DFT-HSE06 gives Zn3SSe2 in No. 71 a calculated band gap of 0.00 eV.

DFT-PBEsol gives Co7Sn4 in P-6m2 a calculated band gap of 0.00 eV.

DFT-HSE06 predicts that InSc2N3 in No. 71 (biaxially strained by -1.2% in the (001) plane) has a calculated band gap of 2.19 eV.

GFN1-xTB (tight binding) predicts that Ge5Si11 in Pm (+2% biaxial strain in the (010) plane, other dimensions held) (remark: doubtful: the gap is so narrow that the bands may be crossed or inverted) has a calculated band gap of 0.05 eV.